We ran PBEsol+D3(BJ) on Ag₄Hg₂I₄SSe (space group Cm) (remark: doubtful: it includes the strain energy of another functional's geometry) and found that its formation enthalpy is -0.30 eV atom⁻¹.

When a substitutional Ag impurity at the Cu site in Cu₂In₂S₃Te (space group C2) (1 in 8) is calculated with r²SCAN+SOC (remark: doubtful: it includes the strain energy of another functional's geometry), the ΔE_sub is 0.25 eV.